Simulation summary

* SnPb3O8 (space group Immm): PET-OMAD-S (machine-learned potential) (remark: doubtful: the cell and its end members may not have kept one structure) mixing enthalpy with respect to P42/mnm PbO2 and P42/mnm SnO2 11.01 meV per atom